First-principles data

compound & space group & case & theory & defect formation energy [eV] \\
\hline
Sc3ZrO6 & P21/m & neutral Sc vacancy (site 1 of 3), 40-atom cell, from the pure elements & r2SCAN & 3.56 \\